Simulation summary

At the DFT (r2SCAN) level, TaNbW5Mo (R3m, no. 160) (-0.8% biaxial strain in the (0001) plane) shows a lattice constant a of 4.489 Å, a lattice constant c of 22.31 Å, a mass density of 16.49 g/cm3, a mean nearest-neighbour (NN) spacing of 2.743 Å, a minimum first-shell distance around Nb of 2.751 Å and a longest Nb–neighbour distance in the first coordination sphere of 2.838 Å.

According to DFT (PBEsol), Ti5NbN6 (C2/m, no. 12) (-1.5% biaxial strain in the (001) plane) has a lattice constant a of 9.787 Å, a b-axis length of 2.950 Å, a lattice constant c of 8.486 Å, a mass density of 6.189 g/cm3, a mean nearest-neighbour (NN) spacing of 2.082 Å and a minimum first-shell distance around Nb of 2.151 Å.

According to DFT (PBE), Na2Bi2SO3 (Imm2, no. 44) has a lattice constant a of 4.724 Å, a b-axis length of 4.787 Å, a lattice constant c of 14.61 Å, a mass density of 5.467 g/cm3, a mean nearest-neighbour (NN) spacing of 2.355 Å and a minimum first-shell distance around Bi of 2.230 Å.

At the DFT (PBE) level, cesium strontium bromide (P1, no. 1) shows a lattice constant a of 6.026 Å, a b-axis length of 6.026 Å, a lattice constant c of 6.027 Å, a mass density of 3.492 g/cm3, a mean nearest-neighbour (NN) spacing of 3.242 Å and a minimum first-shell distance around Sr of 3.010 Å.

At the DFT (LDA) level, NaYAsBr (R3m, no. 160) (-1% biaxial strain in the (0001) plane) shows a lattice constant a of 4.082 Å, a lattice constant c of 20.79 Å, a mass density of 4.429 g/cm3, a mean nearest-neighbour (NN) spacing of 2.830 Å, a minimum first-shell distance around Y of 2.711 Å and a longest Y–neighbour distance in the first coordination sphere of 3.038 Å.

Experiment gives unstrained SiO2 (quartz, P3121) a = 4.9, c = 5.39 Å. Experiment gives unstrained SiO2 (β-quartz (low-temperature, trigonal), P3121) a density of 2.65 g/cm³ (298 K). At the DFT (PBE) level, alpha-quartz silicon dioxide (P3221, no. 154) (-2% biaxial strain in the (0001) plane) shows a lattice constant a of 4.929 Å, a lattice constant c of 5.539 Å, a mass density of 2.568 g/cm3, a mean nearest-neighbour (NN) spacing of 1.624 Å, a minimum first-shell distance around Si of 1.624 Å and a longest Si–neighbour distance in the first coordination sphere of 1.629 Å.

Experimentally, SiC (R3m) has a = 3.08, c = 129 Å (51R). Experimentally, SiC (phase not stated) has a density of 3.217 g/cm³ (298 K). According to DFT (PBE), 57R-silicon carbide has a lattice constant a of 3.095 Å, a lattice constant c of 144.2 Å, a mass density of 3.172 g/cm3, a mean nearest-neighbour (NN) spacing of 1.895 Å and a minimum distance from Si to any other atom of 1.894 Å.

At the PBE+D3(BJ) level, In8Te2Se3S3 (Pm) shows a lattice constant a of 6.969 Å, a b-axis length of 4.041 Å, a lattice constant c of 16.78 Å, a mass density of 5.296 g/cm3, a mean nearest-neighbour (NN) spacing of 2.614 Å and a cell angle beta (conventional cell) of 90.64 °.